DFT results

1. rutile SnO2 (P42/mnm), (001) surface, 4.8 Å film: PBEsol EA 5.76 eV; vs expt.: SnO2 (P42/mnm): electron affinity 4.8 eV
2. wurtzite GaP (11-20) surface, 3.8 Å film: PBEsol EA 3.89 eV; vs expt.: GaP (zincblende, F-43m): electron affinity 3.8 eV (298 K)
3. ScGaAlN3 (010) surface (Imm2, No. 44), 6.6 Å film: HSE06 EA 2.05 eV
4. AgAsO2 (001) surface (C2, No. 5), 12.6 Å film: WC EA 2.93 eV
5. HgMg2SeTe2 (100) surface (Imm2, No. 44), 9.0 Å film: PBEsol EA 4.01 eV
6. B3 AlP (110) surface, 7.8 Å film: RPBE+D3 EA 4.25 eV
7. WMoO4 (Cm), sheet, 1 layer: PBE EA 5.40 eV
8. Cd5S4Te (11-20) surface (R3m, No. 160), 8.4 Å film: PBEsol EA 4.25 eV